GGA-PBE predicts that KNaTaNbO6 (Pmmm) (remark: doubtful: the cell and its end members may not have kept one structure) has an excess enthalpy over a mechanical mixture of P4/m Na₂TaNbO₆ and P4/m K₂TaNbO₆ of 6.057 meV per atom.